At the HSE06 level, a germanium-on-nitrogen substitution in β-Si3N4 (P63/m) (nitrogen site having 3 silicon neighbours, mean distance 1.74 Å, excess of spin-up over spin-down worth 0 μB at charge +3 and 1 μB at charge +2, charge +2 relaxed to a metastable form) (remark: it has rearranged away from the named sites; one charge is never the lowest (negative U)) shows a mass-weighted atomic displacement between the relaxed +3 and +2 charge states of 4.45 amu^½ Å and a ΔR_max between charge states +3 and +2 of 0.48 Å.

At the transition-state theory on optB88-vdW//r²SCAN+rVV10 level, the reaction Hf(NEtMe)4 → Hf(NEtMe)3* + NEtMe* (Hf(NEtMe)4 = tetrakis(ethylmethylamido)hafnium) on bare (111) face of platinum (in-plane cell area 1.07 nm², pressure of the gas 10 Pa) (remark: r2SCAN+rVV10 missed its lab check on sticking probabilities; crowded by its periodic images; its electronic state is in doubt; the saddle may be that of another motion) shows a lg(k/s⁻¹) for the reaction starting from the adsorbed state, 250 °C of 8.1.

According to PBEsol, non-polar orthorhombic (Pbcn) Hf0.5Zr0.5O2 with Ce on 6.25% of the cation sites (stress-free, one quasi-random Hf15Zr15Ce2O64 cell) (remark: not checked against measurements) has an E − E_Pca2_1 of 84.4 meV per formula unit.

At the HSE06//r²SCAN+rVV10 level, (111)-oriented bixbyite In2O3 with 5.1 oxygen atoms per nm² of its clean surface exchanged for chlorine at 2 Cl per O (1.78 nm² supercell) (remark: a rebuilt layer, which a real surface needn't reach) shows an Ev of the slab's upper half relative to E_vac of -8.56 eV and a lowest empty level of the top half of the slab, measured from vacuum of -5.18 eV.

At the PBE0-D3(BJ)/SMD//B3LYP-D4 with no outer waters level, the reaction [MoO3(OH)]⁻ + H4SiO4 ⇌ [MoO3(H3SiO4)]⁻ + H2O in aqueous solution (ligand, in any protonation state: silicate) (remark: not checked against measurements, and ωB97M-V/SMD's mean absolute error on binding constants is 8.1 log units) shows a log10 equilibrium constant (25 °C) of 1.0.

According to rev-vdW-DF2//r²SCAN+rVV10, the etch step (*O)2SiF2 + HF(g) + HF(g) → (*O)SiF3 + *OH + HF(g) (HF breaking the Si-O back bond, with a second HF as the proton's relay; once the site has reacted with 1 HF) on amorphous SiO2 surface with 1.4 free OH/nm² (Si center, neighbors before reaction F (1.58 Å), F (1.58 Å), O (1.59 Å) and O (1.60 Å), scission of the 1.60 Å bond, 1.45 nm² cell) (remark: not checked against measurements; a better way to the gas may need less; one patch of a glass that a learned potential made; one site of one small amorphous model; the surface is metastable, as it has a lower form) has an E_des of the gaseous product of 0.48 eV.

According to r²SCAN on r²SCAN+rVV10 geometries, a Hf atom (in C11H24HfN3, which has no bond to the surface; bonded to 3 N and 5 C) of reacted HfCp(NMe2)3 (turned into C11H24HfN3 (with H from the slab, with no bond to the surface)) on Ru(0001) with 1 ML of H in fcc sites (coverage 0.99 × 10¹⁴ cm⁻²) (remark: other products may be lower; the hole is probably overscreened in this small cell; a charge-transfer final state, so the main line may lie higher) has a Bader charge of Hf with the core hole (hole charge included) of 2.06 e and a ΔN_Bader of the adsorbate (core-hole state minus ground state, overestimates charge transfer) of 0.85.

According to HSE06 ΔSCF on r²SCAN+rVV10 geometries, a Hf atom (in Cl2Hf; bonded to 2 Cl, and to 3 Si of the surface) of reacted HfCl4 (split into Cl2Hf (on Si) and 2 × Cl (on Si)) on pristine p(2×2)-reconstructed Si(100) with buckled dimers (coverage 0.85 × 10¹⁴ cm⁻²) (remark: not checked against measurements; other products may be lower; less sure, as electrons probably drifted into a level that the hole pulls down; less sure for a transition metal in a compound) has a ΔEB(Hf 4f7/2) relative to Hf bound to 4 Cl in HfCl4(g) of -3.28 eV.

At the transition-state theory on rev-vdW-DF2//r²SCAN+rVV10 level, tricarbonyl(trimethylenemethane)ruthenium adsorbed on a full inhibitor layer of aniline (bound by aniline → C6H6N* + ½ H2; 4.5 per nm²) on bare (100) face of TiN (in-plane cell area 1.78 nm², pressure of the gas 10 Pa) (remark: not checked against measurements; its electronic state is in doubt; with estimated vibrations) shows a log10 of the fractional coverage of physisorbed or chemisorbed intact molecules in equilibrium with the gas at 250 °C, not counting reactions of -11.1.

At the HSE06 on r²SCAN geometries level, an O atom (neighbours Zn at 1.94 Å (which has 5 O), Zn at 1.99 Å (4 O), Ga at 2.11 Å (6 O), In at 2.15 Å (5 O); 2.35 Å from the defect) with the most spin in its sphere at interstitial H (charge 0; as H on metal; nearest metals Zn at 1.7 Å, Zn at 1.7 Å, Ga at 2.7 Å, Zn at 3.1 Å and In at 3.2 Å) in amorphous 1:1:2 indium-gallium-zinc oxide (remark: a learned potential made the glass; the structure isn't a minimum in HSE06; this form is never the stable one in HSE06) shows a ¹⁷O isotropic hyperfine coupling constant of -41.0 MHz, a ¹⁷O hyperfine coupling Axx (smallest-magnitude principal value) of -5.0 MHz, a ¹⁷O hyperfine coupling Ayy (intermediate-magnitude principal value) of -6.0 MHz and a largest-magnitude principal component of the oxygen-17 hyperfine interaction of -112 MHz.

According to r²SCAN-D4/SMD//B3LYP-D4, aqueous Ge-Si scission with OH⁻ as the etching species (Ge(OH)3-SiH3 cluster for SiGe) (3 additional explicit H₂O, etchant at 1 mol L⁻¹, associative reaction path) (remark: this method missed its lab check; the change with temperature is unreliable; ωB97M-V's barriers for Ge and SiGe are far above those from measured etch rates) has a log10 of the reaction rate per bond in 1/s from the Eyring equation at 80 °C with 1 M etchant of -0.1.

At the CCSD(T)//ωB97X-D3(BJ) level, the gas-phase electron-impact dissociative ionization e + CH2FCH=CH2 → H⁺ + CH2FCHCH + 2e (parent molecule: 3-fluoropropene) shows a thermochemical onset at 0 K of 18.34 eV.

At the rev-vdW-DF2 level, SiO adsorbed on Mo(110) with an O precoverage of 10.7 nm⁻² (supercell area of 1.12 nm²) (remark: the layer has a lower arrangement that the search missed) shows a net Bader charge of the adsorbate of -0.58 e, an adsorbate-induced work function change of 0.04 eV and a highest-frequency harmonic mode of the adsorbate of 611 cm⁻¹.

At the transition-state theory with Eckart tunneling on r²SCAN-D4//ωB97X-D3(BJ) level, the reaction of Ga(C2H5)3 with SiH4 to form Ga(C2H5)2(SiH3) and C2H6 in the gas phase (remark: not checked against measurements) shows a log10 of the high-pressure-limit rate constant (cm³ molecule⁻¹ s⁻¹) at 100 °C of -27.6, a log10 of the high-pressure-limit rate constant (cm³ molecule⁻¹ s⁻¹) at 200 °C of -24.6, a log10 of the high-pressure-limit rate constant (cm³ molecule⁻¹ s⁻¹) at 300 °C of -22.6 and a log10 of the high-pressure-limit rate constant (cm³ molecule⁻¹ s⁻¹) at 400 °C of -21.1.

At the LAK on r²SCAN geometries level, an In atom (bonded to 4 O at 1.97 to 2.10 Å) in amorphous In-Ga oxide (In:Ga = 3:1) (defect-free, quenched sample 4) (remark: such values missed their lab check, which had only other elements; a learned potential made the glass) shows a ¹¹⁵In quadrupolar coupling constant C_Q of -298 MHz.

According to B2GP-PLYP-D3(BJ)//ωB97X-D3(BJ), electron attachment to an isolated Y(OH)3 molecule with dissociation into neutral Y(OH)2 and the OH⁻ anion (remark: not checked against measurements) has a thermochemical onset at 0 K of 3.53 eV.

At the r²SCAN level, an O atom (bonded to 3 Ga; 2.86 Å from the defect) at interstitial H (charge -1; as H on metal; nearest metals Ga at 1.6 Å, Ga at 2.4 Å, Ga at 2.6 Å, Ga at 2.9 Å and Ga at 2.9 Å) in amorphous-phase Ga2O3 (remark: such values missed their lab check; a learned potential made the glass; the structure isn't a minimum in HSE06; usually not the lowest form at this charge) shows a ¹⁷O QCC (C_Q) of 3.23 MHz and a quadrupolar asymmetry of 0.87.

At the ωB97M-V//ωB97X-D3(BJ) level, the gas-phase dissociation Sn(OtBu)4⁺ (rearranged) → Sn(OtBu)3⁺ + OtBu (remark: not checked against measurements) shows a dissociation energy at 0 K of 1.99 eV.

At the HSE06 level, an O vacancy near the interface of SiO2 on Si(111) (3.8 Å into the amorphous SiO2 from interface 2, at a site bonded to 2 Si) (remark: one site in one model; one charge is only metastable; this method missed its lab check; includes rebonding) shows a ΔQ between the relaxed geometries of charge states +2 and 0 of 16.4 amu^½ Å.

At the HSE06 at r²SCAN's lattice level, interstitial F in wurtzite GaN (P63mc) (charge -1, C3v symmetry, local vibrational mode: the 3rd highest of 4 found about its light atoms, 2-fold degenerate, in a phonon gap) (remark: its lab check passed, but had no case like this; further local modes may be missing) shows a harmonic wavenumber of 402 cm⁻¹.

At the r²SCAN level, an O atom (bonded to 2 In and 1 Ga; 1.99 Å from the defect) at an O vacancy (charge +2; the missing O was bonded to 4 In; nearest metals In at 2.0 Å, In at 2.2 Å, In at 2.5 Å, Ga at 3.2 Å and In at 3.5 Å) in amorphous oxide of In and Ga in the atomic ratio 1:2 (remark: not checked against measurements; a learned potential made the glass; includes a lasting rearrangement of the glass; without the cell's charged background, about 0.2 eV higher per unit of positive charge; with the core hole its sign may differ) shows an initial-state O 1s core-level shift (CLS) from the mean O binding energy in the defect-free film of -0.30 eV and an O 1s BE shift (initial state only, same atom, defective minus pristine) of 0.08 eV.

According to PBE0-D3(BJ)//ωB97X-D3(BJ), gaseous Pt(allyl)2 (name: bis(allyl)platinum) (remark: not checked against measurements; the ion is at best metastable) has an electron affinity (adiabatic, anion rearranged) of -0.13 eV and a VDE of the rearranged anion of 0.31 eV.

According to rev-vdW-DF2, a stack of α-In2Se3 (fourfold side down), α-In2Se3 (fourfold side up) and α-In2Se3 (fourfold side down) (bottom to top) in AbBcA BcAaB AbBcA stacking (stacking sequence read from the bottom up, capital letters denote anions) (remark: not checked against measurements) has an interlayer distance between the facing atomic planes of layers 1 and 2 from the bottom of 2.842 Å and an interlayer distance between the facing atomic planes of layers 2 and 3 from the bottom of 3.093 Å.

According to LAK on r²SCAN geometries, a Ga atom (bonded to 4 O; 3.12 Å from the defect) at interstitial H (charge -1; as H on metal; nearest metals Ga at 1.5 Å, Ga at 1.8 Å, Ga at 3.0 Å, Ga at 3.1 Å and Ga at 3.2 Å) in amorphous Ga-Zn oxide (Ga:Zn = 5:1) (remark: such values missed their lab check; a learned potential made the glass; usually not the lowest form at this charge) has a ⁷¹Ga quadrupole coupling constant (C_Q) of 31.5 MHz.

According to RPBE + Boltzmann transport, Ca1 Pd5 (P6/mmm) (remark: the same calculation in r2SCAN missed its lab check) has an electron-phonon resistivity at 373 K along [100] of 29.9 μΩ cm, a phonon-limited electrical resistivity along c at 373 K of 22.3 μΩ cm and a ρph,avg at 373 K (average over directions) of 26.9 μΩ cm.

At the r²SCAN level, an O atom (bonded to 1 In and 2 Ga at 1.85 to 2.23 Å) in low-density amorphous structure of InGaZnO4 at 4.75 grams per cubic centimetre (undefected host, quenched structure no. 7) (remark: such values missed their lab check; a learned potential made the glass) shows a ¹⁷O QCC (C_Q) of 4.97 MHz and a quadrupolar asymmetry of 0.57.

At the r²SCAN level, a Si dangling bond back-bonded to three O atoms near the interface of SiO2 on Si0.5Ge0.5(001) strained to Si (3.6 Å into the amorphous SiO2 from interface 2, total charge 0, reaction: Si• + HF → Si-F + H) (remark: one path at one site in one model; the released atom ends up bonded, not free; more than one step, with one saddle converged; not checked against measurements) shows an Ea (forward) of 1.00 eV.

At the r²SCAN level, an Co atom dissolved interstitially in amorphous GeSe2 (charge q = 0, average of all cells) (remark: not checked against measurements; a learned potential made the glass; charge or spin leaves the guest in some cells; the guest binds to a flaw of the glass in some cells; an electronic state is unsure) shows a diffusion barrier for 10 Å of travel starting at the global-minimum site of 1.70 eV.

At the HSE06 ΔSCF on r²SCAN+rVV10 geometries level, a Cl atom (in Cl3Ge; bonded to Ge; one of 3 alike) of reacted GeCl4 (split into Cl3Ge (on Ge) and Cl (on Si)) on Si0.5Ge0.5(100)-(2×1), with one H on each dimer atom (coverage 0.82 per nm²) (remark: not checked against measurements; one random arrangement of the alloy; other products may be lower) shows a ΔBE(Cl 2p3/2) vs. Cl bonded to Ge in GeCl4(g) of -2.93 eV.

At the PBEsol level, perovskite CaTiO3:Zr (4 Zr_Ti per 8 f.u.) (1 SQS cell, unstressed, sp. gr. P1, apc ≤ bpc ≤ cpc, monodomain, 0 K, const. strain) (remark: the same calculation in r2SCAN+rVV10 missed its lab check; the cell is polar, so this may be a frozen ferroelectric's response; r2SCAN+rVV10 overestimates undoped CaTiO3's permittivity) shows a smallest principal component of the static permittivity tensor of 42.8, a second-largest principal static dielectric constant of 47.3 and a maximum principal static relative permittivity of 91.6.

At the DD-RSH-CAM level, Y on Si's site in 3C-SiC (F-43m) shows a shortest Y–C bond length, q = +1 of 2.21 Å, a distance of the Y atom from the lattice site, charge +1 of 0.19 Å, a shortest Y–C bond length, q = 0 of 2.20 Å, a distance of the Y atom from the lattice site, charge 0 of 0.17 Å, a shortest Y–C bond length, q = -1 of 2.20 Å and a distance of the Y atom from the lattice site, charge -1 of 0.01 Å.

At the r²SCAN+rVV10 with PBEsol's Born charges and ε∞ level, rutile TiO2 with 2 Al for Ti and 1 O vacancy in 16 formula units (lowest arrangement found, (100) film at 0% biaxial strain, space group Fmm2, the ideal rutile cell's axes, single domain at 0 K and fixed strain) (remark: this method missed its lab check; functionals give different space groups; the cell is polar, so this may be a frozen ferroelectric's response; undoped rutile TiO2 comes out much too soft) shows a large-signal εr (E ⊥ film plane, ±1 MV/cm) of 87.1, an induced polarization along the film normal at E = 1 MV/cm (stiffer bias polarity) of 7.02 μC/cm2 and a capacitive energy density at 1 MV/cm (E ⊥ film plane, stiffer bias direction) of 3.30 J/cm³.